First-principles data

## monoclinic ScVO₄ (scandium vanadate) in P2/c
r2SCAN+rVV10 results
total (electronic + ionic) dielectric constant: 36.1

## tetragonal NaBF₄ (sodium tetrafluoroborate) in I4₁/a
r2SCAN results
total (electronic + ionic) dielectric constant: 6.0